Computed values

At the r2SCAN level, MgAg12Zn6 in R-3, #148 shows a formation energy from the elements of -0.04 eV/atom.

According to r²SCAN+rVV10, Ba2Sr4As3O2 in I4/mmm, #139 has an average volume of barium atoms by Bader partitioning of 30.4 Å^3, an average volume of strontium atoms by Bader partitioning of 19.0 Å^3, an average volume of arsenic atoms by Bader partitioning of 45.5 Å^3 and an average volume of oxygen atoms by Bader partitioning of 18.0 Å^3.